DFT results

| compound | symmetry | theory | net magnetic moment μ [μB per atom] |
|---|---|---|---|
| Cu2(SO4)3 | R-3 | DFT-r2SCAN | 0.2 |
| Tl3Ca2OsO6 | C2/m | DFT-r2SCAN | 0.0 |
| V2Ir3Al | P4/mmm | DFT-r2SCAN | 0.0 |
| CdFeCl14 | P1 | r2SCAN+rVV10 | 0.0 |
| TlMnF4 | C2/c | r2SCAN+U | 0.7 |
| MnZnSb | P2_1/m | DFT-r2SCAN | 0.0 |
| ScCoIr2Ga4 | R-3m | DFT-r2SCAN | 0.0 |
| RbBiCoCl6 | C2 | r2SCAN+U+rVV10 | 0.3 |
| FeRuRhSn | F-43m | DFT-r2SCAN | 1.2 |
| Co2MnS4 | P4122 | DFT-r2SCAN | 0.1 |
| UMnAsN | P4/nmm | DFT-r2SCAN | 0.0 |
| Ca6SbSe4 | Cmcm | r2SCAN+rVV10 | 0.1 |